Simulation summary

Within r²SCAN, CeSeF [P4/nmm] is found to have an energy above hull (E_hull) of 0.0 meV atom⁻¹, an E_coh of 5.69 eV/atom and a density of 6.57 g cm⁻³.

Within r2SCAN+U, Fe3V(PO4)4 [Pm] is found to have an energy offset ΔE to the next same-spin valence band of 0.14 eV.

YPd4Pt [C2/m] was studied in r²SCAN, where its mean Bader atomic volume of yttrium equals 12.8 Å3, its mean Bader atomic volume of palladium equals 16.8 Å3 and its mean Bader atomic volume of platinum equals 19.1 Å3.

Within r2SCAN+U, LiAgMnCl6 [P-31c] is found to have a conduction-band density-of-states effective mass of 4.1 mₑ, an electron effective density of states (Nc) at room temperature of 2.1e+20 cm⁻³, an energy difference from the first conduction band to the next with the same spin of 0.00 eV, an energy of the opposite-spin conduction band minimum above the CBM of 2.30 eV, a hole mass of 1.0 mₑ and a hole density-of-states effective mass of 2.2 mₑ.

Sr3Rh7B2 [R-3m] was studied in r²SCAN, where its ε_2^inter(0.5 eV) equals 96, its ε_2^inter(0.75 eV) equals 64, its ε_2^inter(1 eV) equals 43, its ε_2^inter(1.25 eV) equals 32, its ε_2^inter(1.5 eV) equals 23 and its ε_2^inter(2 eV) equals 14.

Ca2CuScO3Se [P4/nmm] was studied in r2SCAN shifted to the HSE06 gap, where its calculated absorption onset relative to the band gap equals 0.05 eV, its direct optical absorption onset E_onset at 10 μm⁻¹ equals 3.88 eV, its optical absorption coefficient for vertical transitions at a wavelength of 589 nm equals 0.00 per μm and its theoretical maximum power conversion efficiency of a 0.5 μm thick solar cell from direct absorption equals 9.1 %.

Within r2SCAN+rVV10, CsEuZnTe3 [Cmcm] is found to have an absolute value of eQV_zz/h at the zinc nucleus of 8.17 MHz and a highest-frequency Zn NQR line of 2.39 MHz.

Within r2SCAN+rVV10 shifted to the HSE06 gap, FrSbCl4 [C2/m] is found to have a static refractive index n(0) of 1.94, an electronic dielectric constant of 3.78, an index of refraction at 589 nm of 2.00, an optical birefringence (λ → ∞) of 0.129, a Δn(589 nm) of 0.150 and a ν_d of 22.